BaPdCuSi (R3m, rhombohedral)
functional: DFT-r2SCAN
colour CIELAB (L*): 80
colour CIELAB (a*): -5
colour CIELAB (b*): 15
colour CIELAB (C*): 16

Ti4InAlC2 (P-6m2, hexagonal)
functional: DFT-r2SCAN
absorption of a small sphere in water (400 to 700 nm): 13 μm²/μm³
absorption of a small sphere in water (700 to 1350 nm): 5.7 μm²/μm³

CsRb3Mg2Sn2 (Pm, monoclinic)
functional: DFT-r2SCAN
mean Bader basin volume (Cs): 45.5 Å³
mean Bader basin volume (Rb): 35.6 Å³
mean Bader basin volume (Mg): 20.8 Å³
mean Bader basin volume (Sn): 81.3 Å³

AgRuCl4 (P-1)
functional: r2SCAN+rVV10
formation energy: -0.75 eV/atom

Li2Ti2CoIrSi2 (P-4m2, tetragonal)
functional: r2SCAN shifted to the HSE06 gap
calculated onset above band gap: 0.28 eV
onset of direct absorption at 10 per μm: 2.22 eV
direct absorption at 589 nm: 3.9 per μm
efficiency of an ideal solar cell 0.5 μm thick by direct absorption: 18.6 %

Ba2ScBi2 (Ibam)
functional: r2SCAN+rVV10
magnetic moment: 0.00 μB/atom

Ni8Au (I4/mmm, tetragonal)
functional: DFT-r2SCAN
interband ε2 (3 eV): 9.6
interband ε2 (5 eV): 5.4

BiMnSe2 (R-3m, rhombohedral)
functional: r2SCAN+rVV10
quadrupole coupling size (Mn): 3.45 MHz
highest NQR line (Mn): 1.04 MHz
field gradient Vzz (Se): 8.69 ×10²¹ V/m²
field gradient's asymmetry (Se): 0.00

LuVF6 (C2/m, monoclinic)
functional: r2SCAN+U
electrons per atom (filled shells, F 2p): 5.6
band centre from the valence band top (filled shells, F 2p): -4.78 eV

RbCdNpTe3 (P21/m, monoclinic)
functional: r2SCAN+rVV10
mean Bader basin volume (Rb): 29.7 Å³
mean Bader basin volume (Cd): 22.4 Å³
mean Bader basin volume (Np): 23.9 Å³
mean Bader basin volume (Te): 48.2 Å³

Ba5Sr4In4 (Cm)
functional: DFT-r2SCAN
magnetic moment: 0.00 μB/atom

Nb12In3Al (Pmmm)
functional: DFT-r2SCAN
colour CIELAB (L*): 80
colour CIELAB (a*): 3
colour CIELAB (b*): 1
colour CIELAB (C*): 3

RbTa3O6(SeO3)2 (P-3m1, trigonal)
functional: DFT-r2SCAN
mean Bader basin volume (Rb): 28.1 Å³
mean Bader basin volume (Ta): 9.1 Å³
mean Bader basin volume (Se): 14.7 Å³
mean Bader basin volume (O): 15.7 Å³

HgC3NH4Cl2 (P-1, triclinic)
functional: DFT-HSE06
calculated least direct gap: 4.06 eV
calculated band gap with spin-orbit coupling: 3.93 eV
calculated least direct gap with spin-orbit coupling: 4.03 eV

K3Na3CdCl8 (R-3m, rhombohedral)
functional: r2SCAN+rVV10
energy above hull: 26 meV/atom
cohesive energy: 3.25 eV/atom
density: 2.40 g/cm³

Ti2GaSi (Amm2)
functional: DFT-r2SCAN
states at the Fermi level: 0.51 per eV per atom

Zn2TiF8 (C2/m, monoclinic)
functional: r2SCAN+SOC
valence spin splitting: 0.00 meV
valence spin splitting coefficient α: 0.00 eV Å
conduction spin splitting: 0.00 meV
conduction spin splitting coefficient α: 0.00 eV Å

ZrCoSi (Pnma, orthorhombic)
functional: DFT-r2SCAN
states at the Fermi level per eV per atom of its element (Zr 4d): 0.58
states at the Fermi level per eV per atom of its element (Co 3d): 0.54
states at the Fermi level per eV per atom of its element (Si 3p): 0.14

Cr2As (P-62m, hexagonal)
functional: DFT-r2SCAN
resistivity times mean free path along worst axis: 55.3 ×10⁻¹⁶ Ω m²
spin polarisation of current: -41 %

Sr3CrTa2O9 (P-3m1, trigonal)
functional: r2SCAN+U
formation energy: -3.21 eV/atom

PbNiO3 (R3c)
functional: r2SCAN+U
elastic constant (C11): 271 GPa
elastic constant (C12): 131 GPa
elastic constant (C13): 101 GPa
elastic constant (C33): 187 GPa
elastic constant (C44): 73.7 GPa
elastic constant (C14): -0.9 GPa

Mg2NiP (Amm2, orthorhombic)
functional: DFT-r2SCAN
colour CIELAB (L*): 74
colour CIELAB (a*): 2
colour CIELAB (b*): 6
colour CIELAB (C*): 7

NaBiSn2S4 (Fmm2, orthorhombic)
functional: DFT-r2SCAN
interband ε2 (0.5 eV): 4.4
interband ε2 (0.75 eV): 5.0
interband ε2 (1 eV): 6.1
interband ε2 (1.25 eV): 8.1
interband ε2 (1.5 eV): 9.1
interband ε2 (2 eV): 12

C10H6Br4Cl2HgN2 (P-4b2, tetragonal)
functional: r2SCAN+rVV10
gap slope with pressure: -50.9 meV/GPa
calculated gap slope with log volume: 0.83 eV
calculated least direct gap slope with log volume: 1.61 eV
hydrostatic bulk modulus: 16.2 GPa